Computed values

crystal, space group, system, functional, theoretical largest energy gap near the Fermi level [eV], theoretical ε(lowest unoccupied) − ε(highest occupied) [eV]
Cd2ZnS2Se, Imm2, "In atom occupying a Cd lattice site (InCd) (next to 4 S), 25% In substitution", PBE+D3, 0.679, 0.000